Simulation summary

r2SCAN meta-GGA run on Zr2O (P312), (11-22) surface finished: r²SCAN adsorption energy E_ads of molecularly adsorbed H₂ = -0.47 eV
r2SCAN meta-GGA run on ScZr₃Co₂(001) surface (Cmme) finished: r²SCAN adsorption energy E_ads of molecularly adsorbed H₂ = -0.28 eV
r2SCAN meta-GGA run on LuScO₂(011̄2) surface (R3̄m) finished: r²SCAN adsorption energy E_ads of molecularly adsorbed H₂ = -0.12 eV
r2SCAN meta-GGA run on La₄ON₃(010) surface (Cmmm) finished: r²SCAN adsorption energy E_ads of molecularly adsorbed H₂ = -0.06 eV
r2SCAN meta-GGA run on lithium zinc germanate(010) surface (Pc) finished: r²SCAN adsorption energy E_ads of molecularly adsorbed H₂ = -0.15 eV
r2SCAN meta-GGA run on Zr₄BN₂(023) surface (Cmcm) finished: r²SCAN adsorption energy E_ads of molecularly adsorbed H₂ = -0.31 eV
r2SCAN meta-GGA run on Ti₃InO(100) surface (Pm3̄m) finished: r²SCAN adsorption energy E_ads of molecularly adsorbed H₂ = -0.48 eV
r2SCAN meta-GGA run on YCu₉Sn₂(001) surface (P4/mbm) finished: r²SCAN adsorption energy E_ads of molecularly adsorbed H₂ = -0.28 eV
r2SCAN meta-GGA run on ordered Hg₀.₇₅Cd₀.₂₅S(102) surface (I4̄2m) finished: r²SCAN adsorption energy E_ads of molecularly adsorbed H₂ = -0.06 eV
r2SCAN meta-GGA run on Ruddlesden-Popper Sr₃Fe₂O₆(101) surface finished: r²SCAN adsorption energy E_ads of molecularly adsorbed H₂ = -0.13 eV
r2SCAN meta-GGA run on HfMoNi₆(001) surface (Pmm2) finished: r²SCAN adsorption energy E_ads of molecularly adsorbed H₂ = -0.58 eV
r2SCAN meta-GGA run on Y₂HfN₃(010) surface (Immm) finished: r²SCAN adsorption energy E_ads of molecularly adsorbed H₂ = -0.11 eV
r2SCAN meta-GGA run on palladium sulfite(010) surface (P2₁/m) finished: r²SCAN adsorption energy E_ads of molecularly adsorbed H₂ = -0.85 eV
r2SCAN meta-GGA run on Mg2Pd4CdTl (Pbam), (041) surface finished: r²SCAN adsorption energy E_ads of molecularly adsorbed H₂ = -0.20 eV
r2SCAN meta-GGA run on Ni4Zn3Si (Im-3m), (110) surface finished: r²SCAN adsorption energy E_ads of molecularly adsorbed H₂ = -0.19 eV
r2SCAN meta-GGA run on LaSnO(102) surface (P4/nmm) finished: r²SCAN adsorption energy E_ads of molecularly adsorbed H₂ = -0.15 eV